| Formula | System | Functional | Remark | Result |
|---|---|---|---|---|
| aqueous cleavage of the Si-O bond of Si(CH2CH2CF3)(OH)2-OSiH3 (a cluster model of a low-k film or a silane's monolayer) by F⁻ | 3 additional explicit water molecules, 1 M etchant, associative mechanism | r2SCAN-D4/SMD//B3LYP-D4 | this method missed its lab check | Gibbs energy of the reactant complex relative to the separated reactants (25 °C) 10.6 kJ/mol; Gibbs energy of the first transition state relative to the separated reactants (Si-F forms, 25 °C) 41.7 kJ/mol; Gibbs energy of the intermediate relative to the separated reactants (adduct, 25 °C) 38.1 kJ/mol; Gibbs energy of the second transition state relative to the separated reactants (Si-O breaks, 25 °C) 57.5 kJ/mol; Gibbs energy of the product complex relative to the separated reactants (25 °C) 23.5 kJ/mol |
| the aqueous oxidation of the Si-Si bond of SiH(OH)-SiH2 in the ring SiH(OH)(SiH2)4 (a cluster model of amorphous silicon) by peracetic acid | 3 further explicit waters, etchant at 1 mol/L, multistep oxidation | ωB97M-V/SMD//B3LYP-D4 | this method missed its lab check | Gibbs energy of the reactant complex relative to the separated reactants (25 °C) 14.3 kJ/mol; Gibbs energy of the first transition state relative to the separated reactants (Si-O forms, 25 °C) 74.8 kJ/mol; Gibbs energy of the intermediate relative to the separated reactants (adduct, 25 °C) 60.9 kJ/mol; Gibbs energy of the second transition state relative to the separated reactants (Si-O forms, Si-Si breaks and O-O breaks, 25 °C) 77.0 kJ/mol; Gibbs energy of the product complex relative to the separated reactants (25 °C) -512.2 kJ/mol |
| Si-Si bond cleavage in SiH(SiH3)(OH)-SiH3 (a cluster model of silicon) by HF in aqueous solution | 3 additional explicit water molecules, 1 M etchant, associative mechanism | r2SCAN-D4/SMD//B3LYP-D4 | this method missed its lab check | Gibbs energy of the reactant complex relative to the separated reactants (25 °C) 17.8 kJ/mol; Gibbs energy of the intermediate relative to the separated reactants (adduct, 25 °C) 55.6 kJ/mol; Gibbs energy of the second transition state relative to the separated reactants (Si-Si breaks and 2 H transfers, 25 °C) 86.8 kJ/mol; Gibbs energy of the product complex relative to the separated reactants (25 °C) -85.5 kJ/mol |
| the aqueous cleavage of the Si-N bond of SiF3-N(SiH3)2 (a cluster model of silicon nitride) by HF2⁻ | 3 further explicit waters, etchant at 1 mol/L, associative path | ωB97M-V/C-PCM//B3LYP-D4 | this method missed its lab check | Gibbs energy of the reactant complex relative to the separated reactants (25 °C) 32.4 kJ/mol; Gibbs energy of the first intermediate relative to the separated reactants (adduct, 25 °C) -19.5 kJ/mol; Gibbs energy of the second transition state relative to the separated reactants (Si-F forms and H transfer, 25 °C) 7.9 kJ/mol; Gibbs energy of the second intermediate relative to the separated reactants (adduct, 25 °C) 0.6 kJ/mol; Gibbs energy of the third transition state relative to the separated reactants (2 H transfers, 25 °C) 7.1 kJ/mol; Gibbs energy of the third intermediate relative to the separated reactants (adduct, 25 °C) -63.0 kJ/mol |
| Si–Ge bond cleavage in SiH2(GeH3)-GeH3 (SiGe cluster model) by HF with acetic acid in aqueous solution | associative route in 1 M pre-associated etchant with 3 extra explicit solvent waters | ωB97M-V/SMD//B3LYP-D4 | this method missed its lab check | Gibbs energy of the reactant complex relative to the separated reactants (25 °C) 38.0 kJ/mol; Gibbs energy of the first transition state relative to the separated reactants (Si-F forms and 2 H transfers, 25 °C) 75.7 kJ/mol; Gibbs energy of the first intermediate relative to the separated reactants (adduct, 25 °C) 74.2 kJ/mol; Gibbs energy of the second intermediate relative to the separated reactants (with the bond broken and a new group on the center, 25 °C) 89.8 kJ/mol; Gibbs energy of the product complex relative to the separated reactants (25 °C) -42.6 kJ/mol |
| Si–O bond scission in aqueous Si(OH)3-OSi(OH)F2, a molecular model of SiO2, by H2O with the aid of H3PO4 | 3 additional explicit water molecules, 1 M etchant, associative mechanism | ωB97M-V/SMD//B3LYP-D4 | this method missed its lab check | Gibbs energy of the reactant complex relative to the separated reactants (25 °C) -1.6 kJ/mol; Gibbs energy of the first intermediate relative to the separated reactants (adduct, 25 °C) 38.3 kJ/mol; Gibbs energy of the second intermediate relative to the separated reactants (adduct, 25 °C) 74.5 kJ/mol; Gibbs energy of the product complex relative to the separated reactants (25 °C) 15.9 kJ/mol |
| aqueous cleavage of the Ge-O bond of Ge(OH)3-OSiH3 (a cluster model of SiGe's oxide) by H2O2 (keeping its O-O bond) | 3 additional explicit water molecules, 1 M etchant, associative mechanism | PBE0-D3(BJ)/SMD//B3LYP-D4 | this method missed its lab check | Gibbs energy of the reactant complex relative to the separated reactants (25 °C) 17.5 kJ/mol; Gibbs energy of the first transition state relative to the separated reactants (Ge-O forms and H transfer, 25 °C) 49.3 kJ/mol; Gibbs energy of the intermediate relative to the separated reactants (adduct, 25 °C) 46.0 kJ/mol; Gibbs energy of the second transition state relative to the separated reactants (Ge-O breaks and H transfer, 25 °C) 70.1 kJ/mol; Gibbs energy of the product complex relative to the separated reactants (25 °C) 35.7 kJ/mol |
| aqueous cleavage of the Si-O bond of Si(CH3)3-OSi(CH3)2(OSi(CH3)3) by OH⁻ | 3 additional explicit water molecules, 1 M etchant, associative mechanism | PBE0-D3(BJ)/SMD//B3LYP-D4 | this method missed its lab check | Gibbs energy of the reactant complex relative to the separated reactants (25 °C) 34.7 kJ/mol; Gibbs energy of the first transition state relative to the separated reactants (Si-O forms, 25 °C) 89.3 kJ/mol; Gibbs energy of the intermediate relative to the separated reactants (adduct, 25 °C) 78.9 kJ/mol; Gibbs energy of the second transition state relative to the separated reactants (Si-O breaks, 25 °C) 96.3 kJ/mol; Gibbs energy of the product complex relative to the separated reactants (25 °C) 20.1 kJ/mol |
| Si–C bond cleavage by aqueous OH⁻ in the low-k organosilicate cluster model Si(CH3)3-CH3 | direct mechanism with no adduct intermediate, 3 additional explicit waters, etchant concentration 1 mol/L | LC-ωPBE-D3(BJ)/SMD//B3LYP-D4 | this method missed its lab check | Gibbs energy of the reactant complex relative to the separated reactants (25 °C) 29.6 kJ/mol; Gibbs energy of the transition state relative to the separated reactants (Si-O forms, Si-C breaks and 2 H transfers, 25 °C) 191.2 kJ/mol; Gibbs energy of the product complex relative to the separated reactants (25 °C) -73.4 kJ/mol |
| the aqueous cleavage of the Si-O bond of Si(OH)2F-OSiH3 (a cluster model of SiO2) by HO2⁻ (keeping its O-O bond) | 3 further explicit waters, etchant at 1 mol/L, associative path | ωB97M-V/C-PCM//B3LYP-D4 | this method missed its lab check | Gibbs energy of the reactant complex relative to the separated reactants (25 °C) -34.2 kJ/mol; Gibbs energy of the first transition state relative to the separated reactants (Si-O forms, 25 °C) 0.5 kJ/mol; Gibbs energy of the intermediate relative to the separated reactants (adduct, 25 °C) -31.4 kJ/mol; Gibbs energy of the second transition state relative to the separated reactants (Si-O breaks, 25 °C) 29.3 kJ/mol; Gibbs energy of the product complex relative to the separated reactants (25 °C) -5.5 kJ/mol |
| Si-O bond breaking by H3PO4(aq) in SiO2 modeled as a Si(OSiH3)F2-OSiH3 cluster | 3 additional explicit water molecules, 1 M etchant, associative mechanism | r2SCAN-D4/SMD//B3LYP-D4 | this method missed its lab check | Gibbs energy of the reactant complex relative to the separated reactants (25 °C) 21.6 kJ/mol; Gibbs energy of the first intermediate relative to the separated reactants (adduct, 25 °C) 33.8 kJ/mol; Gibbs energy of the second intermediate relative to the separated reactants (adduct, 25 °C) 49.6 kJ/mol; Gibbs energy of the third transition state relative to the separated reactants (Si-O breaks, 25 °C) 54.8 kJ/mol; Gibbs energy of the product complex relative to the separated reactants (25 °C) 33.3 kJ/mol |
| aqueous-phase silicon–oxygen bond cleavage by OH⁻ in hydrogen silsesquioxane modeled as the SiH(OH)2–OSiH3 cluster | 3 additional explicit water molecules, 1 M etchant, associative mechanism | DLPNO-CCSD(T)/CBS//B3LYP-D4 plus ωB97M-V/SMD solvation | this method missed its lab check | Gibbs energy of the reactant complex relative to the separated reactants (25 °C) -13.0 kJ/mol; Gibbs energy of the first transition state relative to the separated reactants (Si-O forms, 25 °C) 41.1 kJ/mol; Gibbs energy of the intermediate relative to the separated reactants (adduct, 25 °C) 7.2 kJ/mol; Gibbs energy of the second transition state relative to the separated reactants (Si-O breaks, 25 °C) 19.8 kJ/mol; Gibbs energy of the product complex relative to the separated reactants (25 °C) -10.7 kJ/mol |
| aqueous cleavage of the B-N bond of B(OH)2-NHBH2 (a cluster model of boron nitride) by OH⁻ | 3 additional explicit water molecules, 1 M etchant, associative mechanism | LC-ωPBE-D3(BJ)/SMD//B3LYP-D4 | this method missed its lab check | Gibbs energy of the reactant complex relative to the separated reactants (25 °C) 12.1 kJ/mol; Gibbs energy of the first transition state relative to the separated reactants (B-O forms and H transfer, 25 °C) 50.6 kJ/mol; Gibbs energy of the intermediate relative to the separated reactants (adduct, 25 °C) -1.9 kJ/mol; Gibbs energy of the second transition state relative to the separated reactants (B-N breaks and H transfer, 25 °C) 75.8 kJ/mol; Gibbs energy of the product complex relative to the separated reactants (25 °C) -30.2 kJ/mol |
| the aqueous cleavage of the Si-Ge bond of Si(GeH3)3-GeH3 (a cluster model of SiGe) by water | 3 further explicit waters, in pure water, direct path with no adduct | ωB97M-V/C-PCM//B3LYP-D4 | this method missed its lab check | Gibbs energy of the reactant complex relative to the separated reactants (25 °C) 34.8 kJ/mol; Gibbs energy of the intermediate relative to the separated reactants (with the bond broken and a new group on the center, 25 °C) 130.8 kJ/mol; Gibbs energy of the second transition state relative to the separated reactants (2 H transfers, 25 °C) 130.0 kJ/mol; Gibbs energy of the product complex relative to the separated reactants (25 °C) -8.6 kJ/mol |
| aqueous cleavage of the Si-N bond of Si(SiH3)(NH2)2-NHSiH3 (a cluster model of silicon-rich nitride) by acid hydrolysis with H3O⁺ | 3 additional explicit water molecules, 1 M etchant, associative mechanism | r2SCAN-D4/SMD//B3LYP-D4 | this method missed its lab check | Gibbs energy of the reactant complex relative to the separated reactants (25 °C) -15.0 kJ/mol; Gibbs energy of the first transition state relative to the separated reactants (Si-O forms, 25 °C) 1.3 kJ/mol; Gibbs energy of the first intermediate relative to the separated reactants (adduct, 25 °C) -18.8 kJ/mol; Gibbs energy of the second intermediate relative to the separated reactants (adduct, 25 °C) -6.0 kJ/mol; Gibbs energy of the third intermediate relative to the separated reactants (adduct, 25 °C) -46.0 kJ/mol; Gibbs energy of the product complex relative to the separated reactants (25 °C) -100.6 kJ/mol |
| aqueous reaction Al(OH)2(H2O)-OSi(OH)3 + H3PO4 (Al–O cleavage, Al silicate cluster model) | 3 additional explicit H₂O, etchant at 1 mol L⁻¹, path starting with binding of the new group at the metal center | ωB97M-V/SMD//B3LYP-D4 | this method missed its lab check; includes the metal's uptake of water; the metal may hold too few waters; forms with a further bridge, which can be much lower, were left out | Gibbs energy of the reactant complex relative to the separated reactants (25 °C) -12.2 kJ/mol; Gibbs energy of the first transition state relative to the separated reactants (Al-O forms, 25 °C) 6.2 kJ/mol; Gibbs energy of the first intermediate relative to the separated reactants (with the bond whole and a new group other than water on the metal, 25 °C) -2.9 kJ/mol; Gibbs energy of the second transition state relative to the separated reactants (2 H transfers, 25 °C) 1.8 kJ/mol; Gibbs energy of the second intermediate relative to the separated reactants (with the bond whole and a new group other than water on the metal, 25 °C) -40.4 kJ/mol; Gibbs energy of the third transition state relative to the separated reactants (2 H transfers, 25 °C) 1.3 kJ/mol |
| cleavage of the Y–O bond by aqueous HF2⁻ in the YCl2(H2O)-OY(OH)2(H2O) cluster model of Y2O3 | 3 additional explicit H₂O, etchant at 1 mol L⁻¹, path starting with binding of the new group at the metal center | ωB97M-V/SMD//B3LYP-D4 | this method missed its lab check; includes the metal's uptake of water; the metal may hold too few waters; forms with a further bridge, which can be much lower, were left out | Gibbs energy of the reactant complex relative to the separated reactants (25 °C) -108.0 kJ/mol; Gibbs energy of the first transition state relative to the separated reactants (Y-F forms, 25 °C) -93.0 kJ/mol; Gibbs energy of the first intermediate relative to the separated reactants (with the bond whole and a new group other than water on the metal, 25 °C) -147.8 kJ/mol; Gibbs energy of the second transition state relative to the separated reactants (Y-F forms, 25 °C) -109.2 kJ/mol; Gibbs energy of the second intermediate relative to the separated reactants (with the bond whole and a new group other than water on the metal, 25 °C) -172.8 kJ/mol; Gibbs energy of the third transition state relative to the separated reactants (2 H transfers, 25 °C) -133.3 kJ/mol |
| wet-etch step in which aqueous HF2⁻ and NH4⁺ together break the Ta-O bond of the Ta2O5 model TaO(OH)2-OTaO(OH)2 | extra explicit H2O: 3, etchant: 1 mol/L, preassociated, pathway: metal binds incoming ligand first | r2SCAN-D4/SMD//B3LYP-D4 | this method missed its lab check; includes the metal's uptake of water; the metal may hold too few waters; forms with a further bridge, which can be much lower, were left out | Gibbs energy of the reactant complex relative to the separated reactants (25 °C) -56.3 kJ/mol; Gibbs energy of the first transition state relative to the separated reactants (Ta-F forms, 25 °C) -47.0 kJ/mol; Gibbs energy of the first intermediate relative to the separated reactants (with the bond whole and a new group other than water on the metal, 25 °C) -109.2 kJ/mol; Gibbs energy of the second transition state relative to the separated reactants (Ta-F forms, 25 °C) -85.9 kJ/mol; Gibbs energy of the second intermediate relative to the separated reactants (with the bond whole and a new group other than water on the metal, 25 °C) -155.1 kJ/mol; Gibbs energy of the third transition state relative to the separated reactants (3 H transfers, 25 °C) -107.5 kJ/mol |
| the aqueous cleavage of the Si-Si bond of SiH-Si under the dimer of a nine-atom cage cut from Si(100) and capped with H (a cluster model of silicon) by OH⁻ | 3 further explicit waters, etchant at 1 mol/L, associative path | LC-ωPBE-D3(BJ)/SMD//B3LYP-D4 | this method missed its lab check | Gibbs energy of the reactant complex relative to the separated reactants (25 °C) 32.0 kJ/mol; Gibbs energy of the first transition state relative to the separated reactants (Si-O forms, 25 °C) 57.7 kJ/mol; Gibbs energy of the first intermediate relative to the separated reactants (adduct, 25 °C) 46.1 kJ/mol; Gibbs energy of the second transition state relative to the separated reactants (Si-Si breaks, 25 °C) 70.8 kJ/mol; Gibbs energy of the second intermediate relative to the separated reactants (with the bond broken and a new group on the center, 25 °C) 50.5 kJ/mol; Gibbs energy of the third transition state relative to the separated reactants (H transfer, 25 °C) 51.9 kJ/mol |
| the aqueous oxidation of the Si-As bond of Si(OH)3-AsH2 (a cluster model of arsenic-doped silicon) by H2O2 | 3 further explicit waters, etchant at 1 mol/L, multistep oxidation | PBE0-D3(BJ)/SMD//B3LYP-D4 | this method missed its lab check | Gibbs energy of the reactant complex relative to the separated reactants (25 °C) 12.5 kJ/mol; Gibbs energy of the first intermediate relative to the separated reactants (adduct, 25 °C) 67.4 kJ/mol; Gibbs energy of the second intermediate relative to the separated reactants (adduct, 25 °C) 58.4 kJ/mol; Gibbs energy of the third transition state relative to the separated reactants (As-O forms, Si-As breaks, O-O breaks and H transfer, 25 °C) 83.0 kJ/mol; Gibbs energy of the product complex relative to the separated reactants (25 °C) -371.1 kJ/mol |
| aqueous cleavage of the B-O bond of B(OH)2-OSi(OH)3 (a cluster model of borosilicate glass) by HO2⁻ (keeping its O-O bond) | 3 additional explicit water molecules, 1 M etchant, associative mechanism | r2SCAN-D4/SMD//B3LYP-D4 | this method missed its lab check | Gibbs energy of the reactant complex relative to the separated reactants (25 °C) -20.2 kJ/mol; Gibbs energy of the first transition state relative to the separated reactants (B-O forms, 25 °C) -2.3 kJ/mol; Gibbs energy of the intermediate relative to the separated reactants (adduct, 25 °C) -40.0 kJ/mol; Gibbs energy of the second transition state relative to the separated reactants (B-O breaks, 25 °C) 6.7 kJ/mol; Gibbs energy of the product complex relative to the separated reactants (25 °C) -12.9 kJ/mol |
| In-N hydrolysis step in acidic wet etching of InN (modeled by the InCl2(H2O)-NH2 cluster) with aqueous H3O⁺ | 3 additional explicit water molecules, 1 M etchant, hydrolysis | PBE0-D3(BJ)/SMD//B3LYP-D4 | this method missed its lab check; includes the metal's uptake of water; the metal may hold too few waters | Gibbs energy of the reactant complex relative to the separated reactants (25 °C) -25.9 kJ/mol; Gibbs energy of the transition state relative to the separated reactants (In-N breaks and H transfer, 25 °C) 33.2 kJ/mol; Gibbs energy of the product complex relative to the separated reactants (25 °C) -8.5 kJ/mol |
| the aqueous oxidation of the Si-H bond of Si(SiH3)3-H (a cluster model of silicon) by HOCl | 3 further explicit waters, etchant at 1 mol/L, one-step oxidation | r2SCAN-D4/SMD//B3LYP-D4 | this method missed its lab check | Gibbs energy of the reactant complex relative to the separated reactants (25 °C) 30.7 kJ/mol; Gibbs energy of the transition state relative to the separated reactants (Si-O forms, H-O forms, Si-H breaks, O-Cl breaks and 2 H transfers, 25 °C) 79.5 kJ/mol; Gibbs energy of the product complex relative to the separated reactants (25 °C) -317.4 kJ/mol |
| the aqueous cleavage of the Zr-O bond of Zr(OH)3-OZr(OH)3 (a cluster model of ZrO2) by F⁻ | 3 further explicit waters, etchant at 1 mol/L, a path on which the metal first binds the new group | ωB97M-V/SMD//B3LYP-D4 | this method missed its lab check; includes the metal's uptake of water; the metal may hold too few waters; forms with a further bridge, which can be much lower, were left out | Gibbs energy of the reactant complex relative to the separated reactants (25 °C) -29.8 kJ/mol; Gibbs energy of the first transition state relative to the separated reactants (Zr-F forms, 25 °C) -0.1 kJ/mol; Gibbs energy of the intermediate relative to the separated reactants (with the bond whole and a new group other than water on the metal, 25 °C) -82.3 kJ/mol; Gibbs energy of the second transition state relative to the separated reactants (Zr-O breaks, 25 °C) -28.7 kJ/mol; Gibbs energy of the product complex relative to the separated reactants (25 °C) -59.0 kJ/mol |